CaP4 (space group P21/c), (010) surface, 5.2 Å film / vdW-DF3-opt2 / electron affinity 4.67 eV